According to r²SCAN+U, Ba8V7O22 (C2/m) (remark: not an altermagnet) has a current spin polarization P (maximized over direction) of 0.00 %, a max. AM spin splitting of 0.00 eV and an average AM spin splitting of 0.000 eV.